Simulation summary

Crystal & Symmetry & experimental value & Theory & Remark & Result \\
\hline
Nd2SiO4Se & Pbcm, #57 & - & r²SCAN & - & phonon cut-off frequency ν_max 986 1/cm; highest longitudinal-optic mode frequency at the Brillouin zone centre 978 1/cm; average phonon frequency 362 1/cm; equivalent Debye temperature for the first phonon frequency moment 695 K; largest phonon band gap 244 1/cm; zero-point energy correction 67.4 meV/atom \\
potassium oxalate & Pbam, #55 & - & r²SCAN & - & phonon cut-off frequency ν_max 1724 1/cm; highest longitudinal-optic mode frequency at the Brillouin zone centre 1724 1/cm; average phonon frequency 503 1/cm; equivalent Debye temperature for the first phonon frequency moment 964 K; largest phonon band gap 438 1/cm; zero-point energy correction 93.5 meV/atom \\
InSbSe4 & P2/m, #10 & - & r2SCAN+rVV10 & may be too low, without LO-TO splitting & phonon cut-off frequency ν_max 252 1/cm \\
YMn3Al4O12 & Im-3, #204 & - & r2SCAN+U & - & phonon cut-off frequency ν_max 758 1/cm; highest longitudinal-optic mode frequency at the Brillouin zone centre 755 1/cm; average phonon frequency 431 1/cm; equivalent Debye temperature for the first phonon frequency moment 828 K; largest phonon band gap 0 1/cm; zero-point energy correction 80.2 meV/atom \\
Mg2OSe & Pmmn, #59 & - & r²SCAN & - & phonon cut-off frequency ν_max 617 1/cm; highest longitudinal-optic mode frequency at the Brillouin zone centre 617 1/cm; average phonon frequency 278 1/cm; equivalent Debye temperature for the first phonon frequency moment 534 K; largest phonon band gap 0 1/cm; zero-point energy correction 51.8 meV/atom \\
LaInS3 & P21/m, #11 & - & r2SCAN+rVV10 & - & phonon cut-off frequency ν_max 382 1/cm; highest longitudinal-optic mode frequency at the Brillouin zone centre 382 1/cm; average phonon frequency 176 1/cm; equivalent Debye temperature for the first phonon frequency moment 338 K; largest phonon band gap 0 1/cm; zero-point energy correction 32.8 meV/atom \\
ordered ZnTe0.8Se0.2 & P3m1, #156 & - & r2SCAN+rVV10 & - & phonon cut-off frequency ν_max 232 1/cm; highest longitudinal-optic mode frequency at the Brillouin zone centre 232 1/cm; average phonon frequency 132 1/cm; equivalent Debye temperature for the first phonon frequency moment 254 K; largest phonon band gap 0 1/cm; zero-point energy correction 24.6 meV/atom \\
strontium magnesium molybdate double perovskite & P21/c, #14 & - & r²SCAN & - & phonon cut-off frequency ν_max 821 1/cm; average phonon frequency 334 1/cm; equivalent Debye temperature for the first phonon frequency moment 640 K; largest phonon band gap 71 1/cm; zero-point energy correction 62.1 meV/atom; specific heat at constant volume at 298 K 0.500 J/(g K) \\
gallium arsenate & I41md, #109 & - & r²SCAN & - & phonon cut-off frequency ν_max 853 1/cm; average phonon frequency 433 1/cm; equivalent Debye temperature for the first phonon frequency moment 830 K; largest phonon band gap 20 1/cm; zero-point energy correction 80.4 meV/atom; specific heat at constant volume at 298 K 0.498 J/(g K) \\
sulvanite-type copper vanadium telluride & P-43m, #215 & - & r2SCAN+rVV10 & - & phonon cut-off frequency ν_max 302 1/cm; average phonon frequency 149 1/cm; equivalent Debye temperature for the first phonon frequency moment 287 K; largest phonon band gap 98 1/cm; zero-point energy correction 27.8 meV/atom; specific heat at constant volume at 298 K 0.252 J/(g K) \\
Cu2AuPSe4 & I-42m & - & r²SCAN & has imaginary modes; may be too low, without LO-TO splitting & phonon cut-off frequency ν_max 365 1/cm \\
Ba3Sc2S6 & I4/mmm, #139 & - & r2SCAN+rVV10 & - & phonon cut-off frequency ν_max 426 1/cm; highest longitudinal-optic mode frequency at the Brillouin zone centre 426 1/cm; average phonon frequency 177 1/cm; equivalent Debye temperature for the first phonon frequency moment 339 K; largest phonon band gap 0 1/cm; zero-point energy correction 32.9 meV/atom \\
AgPb2Br5 & C2/c, #15 & - & r2SCAN+rVV10 & - & phonon cut-off frequency ν_max 155 1/cm; highest longitudinal-optic mode frequency at the Brillouin zone centre 155 1/cm; average phonon frequency 79 1/cm; equivalent Debye temperature for the first phonon frequency moment 151 K; largest phonon band gap 0 1/cm; zero-point energy correction 14.7 meV/atom \\
Zn2ZrF8 & C2/m & - & r²SCAN & - & phonon cut-off frequency ν_max 635 1/cm; highest longitudinal-optic mode frequency at the Brillouin zone centre 635 1/cm; average phonon frequency 263 1/cm; equivalent Debye temperature for the first phonon frequency moment 504 K; largest phonon band gap 52 1/cm; zero-point energy correction 48.9 meV/atom \\
4H-AlN & P63mc & AlN (hexagonal, P63mc): Debye temperature 950 K (from elastic constants, from polycrystalline elastic constants); AlN (wurtzite, P63mc): zone-centre LO phonon 893 cm⁻¹ (A1) & r²SCAN & - & phonon cut-off frequency ν_max 917 1/cm; highest longitudinal-optic mode frequency at the Brillouin zone centre 917 1/cm; average phonon frequency 532 1/cm; equivalent Debye temperature for the first phonon frequency moment 1021 K; largest phonon band gap 35 1/cm; zero-point energy correction 99.0 meV/atom \\
MgZr3N4 & I4/mmm & - & r²SCAN & - & phonon cut-off frequency ν_max 590 1/cm; average phonon frequency 356 1/cm; equivalent Debye temperature for the first phonon frequency moment 683 K; largest phonon band gap 8 1/cm; zero-point energy correction 66.2 meV/atom; specific heat at constant volume at 298 K 0.435 J/(g K) \\